Relaxed structures from a DFT study of interstitial Ag in MgZn3Se4 (P-43m)

They can include metastable forms and reference structures, such as a clean host or a free molecule. Learned potentials proposed many of the starting structures, and made any amorphous part.

A periodic cell (AgMg12Se48Zn36, charge -1), relaxed in r2SCAN:
97
Lattice="5.7376 11.4751 5.7376 5.7376 5.7376 -11.4751 -5.7376 11.4751 -5.7376" pbc="T T T"
Zn 0.012 14.362 -14.349
Se 4.303 12.937 -12.898
Se 1.491 15.757 -12.949
Mg 0.014 11.494 -11.495
Zn 2.878 14.346 -11.479
Mg -0.004 17.202 -11.476
Zn 2.911 20.093 -11.463
Se 4.064 10.121 -10.001
Se 1.412 13.027 -10.036
Se -1.45 15.733 -10.031
Se 4.266 15.774 -10.019
Se 1.463 18.705 -10.038
Se 4.297 21.513 -10.005
Zn 6.424 9.813 -9.306
Ag 5.75 7.336 -8.7
Zn -0.006 8.631 -8.622
Zn -2.761 11.553 -8.574
Zn 2.74 11.572 -8.603
Zn -0.073 14.313 -8.569
Zn 5.745 14.396 -8.6
Zn 2.848 17.224 -8.631
Zn 5.754 20.104 -8.611
Zn 2.874 22.985 -8.621
Se 1.396 10.075 -7.199
Se 4.239 12.989 -7.225
Se -1.535 13.059 -7.17
Se 1.456 15.76 -7.245
Se 7.221 15.789 -7.2
Se 4.266 18.697 -7.237
Se 1.473 21.495 -7.243
Se 7.217 21.498 -7.229
Se 4.271 24.444 -7.218
Se 4.011 7.079 -6.99
Se 7.299 10.172 -7.048
Mg -0.101 11.565 -5.784
Zn 2.83 14.374 -5.756
Mg 0.018 17.252 -5.803
Zn 2.894 20.118 -5.757
Zn 2.856 2.875 -5.728
Mg -0.013 5.761 -5.731
Zn -2.849 8.631 -5.745
Zn 2.769 8.744 -5.703
Mg 5.702 11.566 -5.709
Zn 8.622 14.403 -5.712
Mg 5.712 17.23 -5.744
Zn 8.595 20.084 -5.746
Zn -3.463 15.068 -5.218
Se -3.919 12.652 -4.582
Se 1.452 7.244 -4.29
Se -1.37 9.937 -4.281
Se 4.254 10.056 -4.271
Se 1.444 12.958 -4.293
Se 7.206 13.006 -4.252
Se 4.247 15.749 -4.279
Se 1.492 18.694 -4.325
Se 7.188 18.686 -4.275
Se 4.283 21.507 -4.295
Se 10.01 15.796 -4.239
Se -1.353 15.871 -4.22
Zn 2.907 5.784 -2.986
Zn -2.826 5.77 -2.853
Zn 5.731 8.625 -2.902
Zn -2.765 11.377 -2.889
Zn 2.83 11.502 -2.886
Zn 0.013 14.371 -2.874
Zn 5.694 14.351 -2.856
Zn 2.86 17.229 -2.888
Zn 0.055 20.097 -2.921
Zn 0.022 8.564 -2.83
Zn 8.506 17.183 -2.839
Zn -2.784 17.323 -2.833
Se 1.467 4.358 -1.68
Se 4.259 7.241 -1.503
Se 1.467 10.028 -1.475
Se 4.239 12.942 -1.472
Se -1.462 12.959 -1.49
Se 1.476 15.768 -1.467
Se 4.271 18.685 -1.491
Se 1.533 21.46 -1.549
Se 7.14 15.708 -1.441
Se -1.404 18.791 -1.434
Mg 0.034 22.878 -0.085
Mg 0.07 5.658 0.012
Zn 2.884 8.657 -0.003
Mg 0.001 11.498 -0.01
Mg 5.75 11.486 -0.032
Zn 2.863 14.364 -0.008
Mg 0.022 17.253 0
Se 7.22 12.917 1.445
Se 1.486 7.29 1.475
Se 4.297 10.039 1.459
Se 1.478 12.954 1.463
Se 4.256 15.757 1.451
Se 1.498 18.707 1.478
Zn 5.76 14.346 2.806
Zn 2.904 11.514 2.873
Se 4.306 12.974 4.271

A periodic cell (AgMg12Se48Zn36, net moment 1 μB), relaxed in r2SCAN:
97
Lattice="5.7376 11.4751 5.7376 5.7376 5.7376 -11.4751 -5.7376 11.4751 -5.7376" pbc="T T T"
Zn -0.006 14.348 -14.319
Zn 2.861 17.235 -14.315
Se 4.236 24.422 -12.966
Se 1.472 15.751 -12.937
Se 4.271 18.679 -12.94
Mg 0.03 11.473 -11.498
Zn 2.881 14.348 -11.488
Mg 0.005 17.218 -11.477
Zn 2.867 20.078 -11.484
Mg 5.728 22.959 -11.455
Se 4.296 9.975 -10.056
Se 1.485 12.942 -10.031
Se -1.459 15.74 -10.023
Se 4.28 15.747 -10.023
Se 1.476 18.676 -10.012
Se 4.29 21.451 -10.013
Se 7.223 24.425 -9.948
Zn 2.907 11.451 -8.675
Zn 5.74 8.591 -8.623
Zn 0.056 8.653 -8.635
Zn -2.835 11.506 -8.633
Zn 0.015 14.342 -8.632
Zn 5.759 14.344 -8.643
Zn 2.876 17.203 -8.616
Zn 0.008 20.077 -8.624
Zn 5.754 20.061 -8.619
Zn 2.919 22.919 -8.615
Se 4.306 12.884 -7.298
Se 7.256 15.745 -7.273
Se 4.274 7.199 -7.218
Se 1.516 10.03 -7.228
Se 7.212 9.987 -7.229
Se -1.441 12.949 -7.217
Se 1.48 15.73 -7.221
Se 4.273 18.679 -7.217
Se 1.481 21.488 -7.238
Se 7.224 21.468 -7.222
Se 4.278 24.411 -7.203
Zn 2.882 8.603 -5.753
Mg 0.026 11.475 -5.759
Mg 5.754 11.464 -5.761
Zn -2.859 14.336 -5.755
Zn 2.89 14.26 -5.834
Mg 5.802 17.222 -5.806
Zn 2.898 20.12 -5.772
Zn 8.624 20.06 -5.77
Zn 2.879 25.819 -5.755
Zn 8.591 14.35 -5.747
Mg 0.006 17.195 -5.747
Zn -2.831 8.677 -5.627
Se 4.543 15.468 -4.545
Se 1.484 7.205 -4.282
Se 4.28 10.005 -4.285
Se -4.256 12.939 -4.282
Se 1.484 12.946 -4.297
Se 7.281 12.872 -4.29
Se -1.465 15.736 -4.281
Se 10.013 15.737 -4.275
Se 7.223 18.683 -4.284
Se 1.43 18.77 -4.346
Se 4.292 21.5 -4.285
Se -1.427 10.059 -4.221
Ag 3.16 16.928 -3.097
Zn 2.882 5.738 -2.889
Zn 0.038 8.605 -2.863
Zn 2.884 11.486 -2.895
Zn -0.002 14.325 -2.882
Zn 5.824 14.255 -2.888
Zn 8.611 17.205 -2.881
Zn -0.09 20.159 -2.904
Zn -2.831 5.732 -2.846
Zn 1.771 18.544 -1.76
Se 1.488 4.261 -1.493
Se -1.438 7.215 -1.468
Se 4.286 7.194 -1.491
Se 1.49 10.019 -1.484
Se 4.286 12.944 -1.49
Se 7.216 15.732 -1.487
Se 1.497 21.523 -1.484
Se 1.429 15.682 -1.436
Se 4.369 18.786 -1.412
Mg 0.001 0.004 0.001
Mg 0.025 5.724 -0.024
Zn 2.877 8.595 -0.04
Mg 0.012 11.476 -0.012
Mg 5.769 11.489 -0.038
Zn 2.876 14.329 -0.009
Mg 5.755 17.193 -0.001
Se 1.485 7.206 1.427
Se 4.258 10.044 1.4
Se 7.22 12.947 1.45
Se 1.477 12.936 1.457
Se 4.275 15.738 1.461
Zn 2.855 5.732 2.843
Zn 2.889 11.487 2.83
Zn 5.753 14.339 2.85
Se 4.292 12.934 4.243

A periodic cell (AgMg12Se48Zn36, charge +1), relaxed in r2SCAN:
97
Lattice="5.7376 11.4751 5.7376 5.7376 5.7376 -11.4751 -5.7376 11.4751 -5.7376" pbc="T T T"
Se 1.465 18.664 -15.734
Zn 2.839 11.491 -14.306
Zn 2.848 17.18 -14.343
Se 4.263 12.941 -12.925
Se 1.457 15.727 -12.935
Se 4.274 18.653 -12.925
Se 4.254 24.405 -12.934
Mg 5.722 11.455 -11.465
Zn 2.808 14.289 -11.471
Mg -0.015 17.19 -11.469
Zn 2.859 20.073 -11.454
Mg 5.727 28.671 -11.466
Mg 5.706 22.955 -11.443
Mg 5.585 17.059 -11.318
Se 4.26 9.991 -9.997
Se 1.434 12.911 -9.988
Se 7.185 12.937 -10.005
Se -1.482 15.729 -9.997
Se 1.465 18.656 -10.009
Se 7.184 18.653 -9.998
Se 4.253 21.468 -9.996
Se 7.193 24.41 -9.995
Se 4.159 15.637 -9.902
Zn 5.727 8.589 -8.608
Zn 2.852 11.45 -8.606
Zn 8.567 11.487 -8.583
Zn -0.024 14.327 -8.597
Zn 5.733 14.295 -8.562
Zn 2.823 17.21 -8.558
Zn 8.606 17.173 -8.584
Zn 0.022 20.045 -8.591
Zn 5.707 20.078 -8.586
Zn 2.862 22.936 -8.593
Zn 5.719 25.807 -8.599
Se 4.27 7.183 -7.211
Se 1.459 9.984 -7.202
Se 7.209 9.977 -7.205
Se -1.484 12.925 -7.198
Se 4.252 12.905 -7.189
Se 1.437 15.724 -7.184
Se 7.188 15.729 -7.196
Se 4.26 18.663 -7.193
Se 9.988 18.662 -7.198
Se 1.464 21.463 -7.199
Se 7.194 21.459 -7.202
Se 4.261 24.403 -7.199
Zn 2.862 8.571 -5.765
Mg -0.031 11.434 -5.753
Zn 2.886 14.355 -5.755
Mg 0.02 5.752 -5.744
Mg 5.766 11.469 -5.749
Zn -2.895 14.313 -5.75
Zn 8.597 14.335 -5.731
Mg -0.006 17.233 -5.745
Mg 5.73 17.2 -5.721
Zn 2.862 20.067 -5.728
Zn 8.598 20.067 -5.727
Mg 5.717 22.923 -5.733
Zn 2.864 25.801 -5.731
Se 1.469 7.212 -4.255
Se 4.317 9.944 -4.311
Se -1.489 9.988 -4.265
Se 1.459 12.938 -4.298
Se 7.208 12.929 -4.264
Se 4.26 15.73 -4.258
Se 9.995 15.729 -4.266
Se -1.531 15.785 -4.307
Se 1.452 18.679 -4.261
Se 7.2 18.668 -4.265
Se 4.254 21.461 -4.259
Zn 2.959 11.367 -2.969
Zn -0.097 14.443 -2.962
Zn 2.859 5.721 -2.866
Zn -0.028 8.59 -2.878
Zn 5.767 14.357 -2.886
Zn 2.886 17.24 -2.885
Zn 8.6 17.197 -2.873
Zn -0.015 20.069 -2.853
Zn 5.729 20.065 -2.869
Zn 2.857 22.929 -2.863
Zn 0.017 2.828 -2.833
Se 1.462 4.262 -1.46
Se 4.251 7.207 -1.47
Se 4.3 12.94 -1.465
Se 7.207 15.734 -1.459
Se 1.472 15.773 -1.463
Se 4.262 18.677 -1.456
Se 1.455 21.469 -1.464
Se 1.443 10.005 -1.446
Ag 1.429 12.894 -1.411
Zn 2.87 8.588 0.02
Mg 5.75 11.438 0.03
Zn 2.844 20.066 0.002
Zn 2.973 14.444 0.112
Se 4.259 9.988 1.477
Se 7.201 12.929 1.475
Se 4.319 15.789 1.539

A periodic cell (AgMg12Se48Zn36, charge +1), relaxed in r2SCAN with forces of up to 0.15 eV/Å left:
97
Lattice="5.7376 11.4751 5.7376 5.7376 5.7376 -11.4751 -5.7376 11.4751 -5.7376" pbc="T T T"
Se 1.451 18.669 -15.753
Zn 2.835 17.199 -14.359
Zn 2.9 11.465 -14.298
Zn -0.032 14.392 -14.29
Se 4.277 12.96 -12.925
Se 1.465 15.767 -12.915
Se 4.258 18.655 -12.94
Se 4.277 24.413 -12.927
Ag 4.227 21.597 -12.842
Mg 5.711 11.446 -11.492
Zn 2.852 14.334 -11.465
Mg -0.049 17.197 -11.469
Mg 5.747 17.194 -11.452
Zn 2.753 19.954 -11.379
Mg 5.889 23.101 -11.316
Se 7.138 13.004 -10.059
Se 4.249 9.996 -10.013
Se 1.455 12.936 -10.006
Se -1.493 15.73 -9.994
Se 4.25 15.747 -10.005
Se 7.205 18.669 -10.001
Se 4.278 21.492 -10.003
Se 1.402 18.634 -9.937
Se 7.297 24.533 -9.896
Zn 5.685 8.56 -8.643
Zn 2.855 11.465 -8.613
Zn -0.016 14.332 -8.609
Zn 5.695 14.367 -8.584
Zn 2.868 17.18 -8.571
Zn 8.601 17.2 -8.594
Zn 5.752 20.051 -8.592
Zn 2.839 22.965 -8.594
Se 4.244 7.194 -7.208
Se 1.464 9.998 -7.213
Se 7.144 9.988 -7.223
Se -1.481 12.93 -7.215
Se 4.257 12.932 -7.209
Se 1.45 15.728 -7.2
Se 7.197 15.733 -7.201
Se 4.262 18.676 -7.205
Se 9.993 18.677 -7.206
Se 1.461 21.48 -7.203
Se 7.195 21.479 -7.206
Se 4.255 24.416 -7.2
Zn -2.834 8.652 -5.75
Mg -0.003 11.468 -5.761
Zn -2.907 14.304 -5.775
Zn 2.883 14.352 -5.753
Mg 0.005 17.224 -5.752
Zn 2.849 8.599 -5.739
Mg 5.712 11.484 -5.722
Zn 8.575 14.341 -5.716
Mg 5.731 17.207 -5.729
Mg 11.456 17.201 -5.748
Zn 2.864 20.079 -5.737
Zn 8.588 20.067 -5.739
Mg 5.723 22.942 -5.734
Se 1.457 7.2 -4.271
Se -1.457 10.031 -4.259
Se 4.25 10.003 -4.273
Se 1.499 12.919 -4.299
Se 7.187 12.938 -4.266
Se -1.495 15.731 -4.305
Se 4.259 15.74 -4.26
Se 9.992 15.739 -4.27
Se 1.463 18.677 -4.276
Se 7.194 18.676 -4.268
Se 4.257 21.471 -4.268
Zn 2.849 5.73 -2.871
Zn -0.004 8.601 -2.879
Zn 2.87 11.458 -2.856
Zn 0.072 14.276 -2.93
Zn 5.723 14.34 -2.858
Zn 2.87 17.227 -2.881
Zn 8.583 17.199 -2.872
Zn 0.014 20.082 -2.89
Zn 5.728 20.076 -2.871
Zn 2.855 22.939 -2.879
Zn 5.695 8.632 -2.841
Se 1.453 4.257 -1.477
Se 4.251 7.198 -1.466
Se 1.454 10.008 -1.474
Se 4.254 12.939 -1.464
Se 7.194 15.733 -1.468
Se 4.261 18.679 -1.464
Se 1.458 21.475 -1.473
Se 1.454 15.767 -1.441
Zn 2.873 8.631 -0.028
Mg 5.727 11.47 0.006
Zn 2.87 14.324 0.018
Zn 8.584 14.336 0.008
Mg 5.73 17.204 -0.001
Se 4.258 9.996 1.475
Se 7.191 12.934 1.47
Se 4.256 15.743 1.472
Zn 2.754 5.83 2.729
Zn 5.722 14.329 2.861

A periodic cell (AgMg6Se24Zn18, charge +1), relaxed in r2SCAN with forces of up to 0.14 eV/Å left:
49
Lattice="-5.7376 -5.7376 5.7376 -5.7376 5.7376 5.7376 -5.7376 0 -11.4751" pbc="T T T"
Se -7.236 1.474 -7.225
Zn -8.628 -2.858 -5.817
Mg -5.645 0.108 -5.839
Zn -8.622 2.863 -5.743
Se -10.106 -4.361 -4.364
Se -7.115 -1.379 -4.361
Se -10.016 1.475 -4.276
Zn -11.562 -2.863 -2.893
Ag -8.601 -2.887 -2.869
Zn -2.869 -0.009 -2.871
Zn -8.607 0.069 -2.869
Zn -11.479 2.866 -2.882
Zn -5.735 2.866 -2.854
Se -12.954 1.477 -1.486
Se -7.2 1.475 -1.461
Se -10.006 4.244 -1.468
Se -4.261 -1.451 -1.446
Se -10.103 -1.38 -1.382
Mg -5.73 0.017 0.004
Zn -8.595 2.863 0.006
Zn -8.592 -2.856 0.074
Mg -11.567 0.106 0.101
Se -9.998 -4.259 1.486
Se -12.946 -1.497 1.467
Se -7.186 -1.448 1.473
Se -9.983 1.477 1.488
Se -4.264 1.469 1.464
Se -7.216 4.245 1.492
Zn -5.741 -2.869 2.868
Zn -14.341 -0.083 2.868
Zn -8.594 -0.008 2.881
Zn -2.883 -0.01 2.851
Zn -5.737 2.835 2.869
Zn -11.404 2.875 2.892
Se -7.221 -4.258 4.244
Se -4.261 4.247 4.247
Se -9.989 -1.485 4.259
Se -4.295 -1.445 4.262
Se -7.214 1.469 4.271
Se -12.846 1.371 4.366
Mg -5.845 5.63 5.626
Zn -8.605 -2.887 5.734
Mg -5.749 0.017 5.735
Zn -8.611 2.852 5.736
Mg -11.368 -0.11 5.852
Se -7.221 -1.451 7.182
Se -9.995 1.482 7.229
Se -7.227 4.25 7.215
Zn -8.61 -0.006 8.607

A periodic cell (AgMg6Se24Zn18, net moment 1 μB), relaxed in r2SCAN:
49
Lattice="-5.7376 -5.7376 5.7376 -5.7376 5.7376 5.7376 -5.7376 0 -11.4751" pbc="T T T"
Zn -8.599 0.008 -8.602
Se -9.996 -1.444 -7.202
Se -7.202 1.469 -7.209
Se -10.024 4.229 -7.164
Zn -8.615 -2.867 -5.73
Mg -5.736 0.014 -5.734
Zn -8.621 2.822 -5.731
Se -10.04 -4.274 -4.305
Se -12.901 -1.505 -4.27
Se -7.233 -1.435 -4.268
Se -10.032 1.465 -4.257
Zn -2.767 0.149 -2.992
Zn -11.449 -2.883 -2.855
Zn -5.769 -2.812 -2.853
Zn -8.628 0.016 -2.865
Zn -11.515 2.847 -2.87
Zn -14.226 -0.138 -2.738
Se -4.174 -1.286 -1.58
Se -10.006 -1.445 -1.467
Se -7.222 1.492 -1.481
Se -10.057 4.237 -1.465
Se -12.925 1.464 -1.416
Zn -8.566 -2.821 -0.034
Ag -5.726 -2.842 0.022
Mg -11.454 0.007 0.041
Mg -0.037 0.007 -0.028
Mg -5.744 0.068 0.002
Zn -8.612 2.882 -0.004
Se -9.999 -4.201 1.412
Se -12.94 -1.511 1.433
Se -7.19 4.271 1.448
Se -1.482 -1.452 1.475
Se -10.044 1.542 1.488
Se -4.256 1.49 1.479
Se -7.318 -1.283 1.579
Zn -5.704 -2.825 2.843
Zn -14.459 -0.129 2.751
Zn -11.473 -2.868 2.864
Zn -5.741 2.871 2.867
Zn -8.723 0.151 2.996
Se -13.054 1.353 4.142
Se -7.176 -4.199 4.246
Se -10.031 -1.469 4.291
Se -7.217 1.537 4.321
Zn -8.604 -2.858 5.74
Mg -11.476 0.008 5.739
Mg -5.753 0.01 5.735
Zn -8.645 2.91 5.764
Se -9.881 1.33 7.335

A periodic cell (AgMg6Se24Zn18, charge +1), relaxed in HSE06:
49
Lattice="-5.7376 -5.7376 5.7376 -5.7376 5.7376 5.7376 -5.7376 0 -11.4751" pbc="T T T"
Se -7.209 1.449 -7.208
Zn -8.607 -2.798 -5.742
Mg -5.735 0.001 -5.738
Zn -8.602 2.808 -5.741
Se -7.185 -1.465 -4.271
Se -9.999 1.449 -4.275
Se -10.085 -4.208 -4.216
Zn -11.381 2.963 -2.966
Zn -8.581 -0.007 -2.876
Zn -2.867 -0.018 -2.871
Zn -11.569 -2.767 -2.775
Zn -5.62 2.76 -2.77
Se -7.181 -4.252 -1.466
Se -9.979 -1.466 -1.468
Se -4.267 -1.463 -1.47
Se -12.868 1.524 -1.528
Se -7.201 1.45 -1.457
Se -9.996 4.282 -1.463
Zn -8.589 -2.873 0.006
Ag -14.343 -0.006 0.007
Mg -11.376 0.015 0.007
Mg -5.737 -0.022 -0.002
Mg -0.098 0.016 -0.012
Zn -8.595 2.867 -0.009
Se -9.987 -4.292 1.449
Se -7.211 4.28 1.445
Se -12.853 -1.528 1.523
Se -7.208 -1.463 1.464
Se -1.492 -1.47 1.462
Se -9.98 1.486 1.478
Se -4.27 1.451 1.451
Zn -5.848 2.761 2.767
Zn -5.756 -2.862 2.863
Zn -14.32 0.013 2.934
Zn -8.606 -0.016 2.863
Zn -2.889 -0.009 2.866
Zn -11.455 2.875 2.867
Se -4.353 4.214 4.209
Se -7.23 -4.252 4.252
Se -9.999 -1.456 4.288
Se -4.288 -1.464 4.263
Se -7.222 1.446 4.281
Zn -8.613 -2.869 5.74
Mg -11.476 0.004 5.735
Mg -5.737 0.002 5.731
Zn -8.622 2.865 5.723
Se -7.215 -1.454 7.193
Se -10.032 1.487 7.195
Zn -8.631 0.013 8.534

A periodic cell (AgMg6Se24Zn18, net moment 1 μB), relaxed in HSE06:
49
Lattice="-5.7376 -5.7376 5.7376 -5.7376 5.7376 5.7376 -5.7376 0 -11.4751" pbc="T T T"
Se -7.167 -1.401 -9.968
Zn -8.618 0.021 -8.585
Se -7.189 1.474 -7.219
Zn -8.613 -2.873 -5.779
Mg -5.72 0.008 -5.773
Zn -8.601 2.852 -5.757
Se -10.012 -4.273 -4.323
Se -7.259 -1.401 -4.333
Se -10.021 1.47 -4.295
Zn -5.84 -2.792 -2.953
Zn -11.46 -2.882 -2.896
Zn -14.269 -0.036 -2.859
Zn -8.641 0.017 -2.877
Zn -2.838 0.034 -2.922
Zn -5.736 2.845 -2.878
Zn -11.466 2.859 -2.876
Se -15.711 -1.452 -1.473
Se -10.016 -1.469 -1.486
Se -4.224 -1.449 -1.533
Se -12.91 1.462 -1.463
Se -7.22 1.456 -1.485
Se -10.008 4.289 -1.513
Zn -8.619 -2.944 -0.102
Mg -5.691 0.024 -0.066
Zn -8.579 2.92 -0.059
Mg -11.46 -0.012 0.002
Se -6.932 -1.75 1.17
Se -10.008 -4.271 1.429
Se -12.922 -1.5 1.43
Se -10.028 1.556 1.377
Se -7.191 4.286 1.441
Se -4.276 1.455 1.471
Ag -8.297 -0.271 2.611
Zn -14.36 -0.039 2.772
Zn -5.696 2.921 2.835
Zn -5.668 -2.942 2.862
Zn -9.72 1.338 3.97
Se -12.966 1.409 4.16
Se -7.197 -4.267 4.251
Se -10.03 -1.52 4.276
Se -4.283 -1.462 4.255
Se -7.118 1.563 4.304
Zn -8.622 -2.89 5.728
Mg -11.483 0.008 5.726
Mg -5.744 -0.01 5.732
Zn -8.56 2.949 5.835
Se -7.189 -1.498 7.176
Se -9.928 1.405 7.221
Mg -11.472 0.006 11.433

A periodic cell (AgMg6Se24Zn18, charge -1), relaxed in HSE06:
49
Lattice="-5.7376 -5.7376 5.7376 -5.7376 5.7376 5.7376 -5.7376 0 -11.4751" pbc="T T T"
Se -7.428 1.258 -6.964
Mg -11.349 -0.083 -5.735
Mg -5.689 -0.038 -5.693
Zn -8.633 2.977 -5.679
Zn -9.14 -2.201 -5.222
Se -9.617 -4.621 -4.553
Se -12.874 4.258 -4.28
Se -9.975 1.522 -4.238
Se -7.043 -1.433 -4.137
Zn -10.75 -1.718 -3.563
Ag -11.387 -4.229 -2.889
Zn -2.797 -0.026 -2.849
Zn -14.299 0.14 -2.791
Zn -8.507 0.055 -2.827
Zn -11.479 2.813 -2.808
Se -4.186 -1.479 -1.434
Se -7.106 1.525 -1.425
Se -12.997 1.607 -1.389
Se -9.959 4.254 -1.436
Se -9.916 -1.324 -1.29
Zn -8.546 -2.894 -0.013
Mg -5.691 -0.018 -0.018
Mg -11.525 0.134 -0.018
Zn -8.56 2.873 0.035
Se -12.765 -1.535 1.445
Se -7.179 -1.459 1.432
Se -4.227 1.467 1.398
Se -9.912 -4.313 1.458
Se -9.95 1.462 1.491
Se -7.135 4.26 1.482
Zn -5.754 -2.906 2.801
Zn -2.867 -0.029 2.787
Zn -5.677 2.814 2.85
Zn -11.35 -2.919 2.86
Zn -14.187 -0.163 2.886
Zn -8.527 0.013 2.873
Zn -11.381 2.833 2.929
Se -4.295 -1.471 4.067
Se -9.951 -1.456 4.241
Se -7.155 -4.279 4.285
Se -12.887 1.422 4.279
Se -7.113 1.441 4.289
Zn -8.563 -2.845 5.715
Mg -11.416 -0.033 5.736
Zn -8.523 2.837 5.749
Mg -5.686 5.656 5.673
Se -7.347 -1.339 7.185
Se -9.998 1.473 7.171
Se -9.967 -1.49 9.932

A periodic cell (AgMg6Se24Zn18, net moment 1 μB), relaxed in HSE06:
49
Lattice="-5.7376 -5.7376 5.7376 -5.7376 5.7376 5.7376 -5.7376 0 -11.4751" pbc="T T T"
Se -7.233 1.464 -7.184
Mg -5.734 0.003 -5.754
Zn -8.611 -2.856 -5.738
Mg -11.475 0.005 -5.73
Zn -8.602 2.895 -5.74
Se -7.191 -1.464 -4.285
Se -9.977 1.465 -4.297
Se -10.134 -4.127 -4.169
Zn -11.369 2.986 -2.988
Zn -8.592 -0.009 -2.884
Zn -2.83 -0.035 -2.871
Zn -11.59 -2.731 -2.748
Zn -5.592 2.719 -2.749
Se -12.833 1.59 -1.567
Se -7.18 -4.25 -1.478
Se -4.257 -1.475 -1.481
Se -9.974 4.323 -1.499
Se -9.99 -1.427 -1.432
Se -7.201 1.415 -1.439
Zn -8.624 2.864 -0.05
Zn -8.598 -2.875 -0.005
Mg -5.735 -0.055 -0.001
Ag -14.347 -0.027 0.017
Mg -11.461 0.021 0.021
Se -9.955 -4.328 1.449
Se -1.483 -1.436 1.429
Se -4.266 1.419 1.434
Se -7.224 4.256 1.406
Se -7.215 -1.476 1.474
Se -9.997 1.481 1.463
Se -12.775 -1.597 1.587
Zn -5.866 2.731 2.743
Zn -14.296 0.031 2.834
Zn -5.752 -2.859 2.877
Zn -8.637 -0.031 2.862
Zn -2.876 -0.009 2.875
Zn -11.46 2.878 2.853
Se -4.423 4.161 4.15
Se -7.213 -4.259 4.268
Se -9.981 -1.48 4.323
Se -4.281 -1.463 4.275
Se -7.246 1.417 4.277
Mg -5.754 -5.709 5.724
Mg -11.476 0.004 5.73
Zn -8.611 2.862 5.729
Zn -8.584 -2.872 5.777
Se -7.242 -1.405 7.225
Se -10.036 1.492 7.201
Zn -8.658 0.035 8.62

A periodic cell (AgMg6Se24Zn18, charge -3), relaxed in HSE06:
49
Lattice="-5.7376 -5.7376 5.7376 -5.7376 5.7376 5.7376 -5.7376 0 -11.4751" pbc="T T T"
Se -7.445 1.266 -7.223
Mg -5.633 0.128 -5.847
Zn -8.54 2.93 -5.844
Mg -11.384 -0.119 -5.594
Zn -9.292 -2.369 -4.893
Se -7.032 -1.366 -4.272
Se -9.904 1.553 -4.335
Se -12.939 4.25 -4.248
Se -13.043 -1.392 -4.149
Zn -10.692 -1.799 -3.054
Zn -8.358 0.213 -2.932
Zn -11.402 2.806 -2.879
Ag -10.879 -4.388 -2.774
Zn -5.684 -2.786 -2.822
Zn -2.834 -0.01 -2.822
Zn -14.352 0.136 -2.802
Se -12.946 1.621 -1.509
Se -6.976 1.63 -1.455
Se -9.906 4.226 -1.484
Se -4.22 -1.442 -1.378
Se -9.6 -0.793 -1.089
Zn -9.462 -3.325 -0.98
Mg -5.822 -0.065 0.047
Mg -11.55 0.262 0.039
Zn -8.554 2.833 0.015
Se -15.118 0.899 0.846
Se -9.832 -4.293 1.442
Se -12.695 -1.594 1.376
Se -4.294 1.399 1.43
Se -7.276 -1.514 1.46
Se -7.162 4.261 1.502
Se -9.938 1.548 1.584
Zn -11.191 -2.866 2.825
Zn -14.115 -0.127 2.828
Zn -5.852 -2.815 2.869
Zn -3.034 -0.151 2.882
Zn -8.467 0.008 2.888
Zn -5.715 2.783 2.858
Se -12.845 1.454 4.224
Se -4.299 4.236 4.179
Se -4.341 -1.587 4.294
Se -9.904 -1.415 4.331
Se -7.201 -4.283 4.351
Se -7.116 1.439 4.373
Mg -11.46 0.01 5.747
Mg -5.739 5.65 5.726
Zn -8.571 -2.858 5.838
Zn -8.578 2.83 5.781
Se -10.073 1.512 7.227

A periodic cell (AgMg6Se24Zn18, charge -2, net moment 1 μB), relaxed in HSE06 with forces of up to 0.11 eV/Å left:
49
Lattice="-5.7376 -5.7376 5.7376 -5.7376 5.7376 5.7376 -5.7376 0 -11.4751" pbc="T T T"
Se -7.258 1.363 -7.225
Mg -5.711 -0.012 -5.76
Zn -8.529 2.906 -5.813
Mg -11.429 5.665 -5.776
Mg -11.404 -0.068 -5.734
Zn -9.361 -2.369 -4.927
Se -9.903 1.495 -4.335
Se -12.878 4.261 -4.273
Se -7.124 -1.428 -4.203
Zn -10.924 -1.662 -3.285
Zn -11.401 2.783 -2.898
Zn -5.664 -2.803 -2.818
Zn -2.778 -0.015 -2.811
Zn -14.375 0.195 -2.78
Zn -8.414 0.151 -2.843
Ag -10.724 -4.256 -2.681
Se -12.957 1.648 -1.486
Se -9.934 4.216 -1.465
Se -4.214 -1.428 -1.392
Se -7.036 1.558 -1.391
Se -9.845 -0.984 -1.182
Zn -9.212 -3.314 -0.684
Zn -8.569 2.845 0.042
Mg -5.775 -0.075 0.089
Mg -11.628 0.251 0.083
Se -15.1 0.908 0.927
Se -12.722 -1.62 1.422
Se -7.324 -1.538 1.384
Se -4.236 1.412 1.437
Se -9.911 -4.364 1.475
Se -7.142 4.264 1.489
Se -9.962 1.508 1.555
Zn -5.828 -2.743 2.826
Zn -8.484 -0.015 2.848
Zn -5.683 2.803 2.843
Zn -11.267 -2.916 2.875
Zn -14.104 -0.19 2.884
Zn -2.88 -0.086 2.874
Se -4.265 -1.527 4.234
Se -12.82 1.419 4.243
Se -7.14 -4.253 4.314
Se -9.93 -1.437 4.288
Se -7.145 1.471 4.303
Zn -8.576 -2.874 5.768
Mg -11.409 -0.005 5.773
Zn -8.56 2.854 5.769
Se -7.412 -1.259 7.19
Se -10.069 1.559 7.22
Se -9.987 -1.505 9.928
